Computed values

Compound  Case  Theory  Remark  Mean bond length in cation plane 1 from the P+ surface [angstrom]  Mean bond length in cation plane 2 from the P+ surface [angstrom]  Mean bond length in cation plane 3 from the P+ surface [angstrom]  Mean bond length in cation plane 4 from the P+ surface [angstrom]  Mean bond length in cation plane 5 from the P+ surface [angstrom]  Mean bond length in cation plane 6 from the P+ surface [angstrom]
free-standing (101) slab of polar orthorhombic (Pca21) HfO2 with 6 cation layers  without surface passivation, polar axis along [001]  r2SCAN+rVV10  not checked against measurements; it may have no barrier to the lower form; only metastable  2.031  2.139  2.115  2.136  2.109  2.063